Computed values

We ran LDA+U on ZrSn$_2$GeO$_8$ in Cmm2 and found that its volume is 11.6 Å³ per atom.
When CuCo$_4$InS$_8$ in F-43m (pressure: 4 GPa) is calculated with DFT-PBE, the volume is 15.8 Å³ per atom.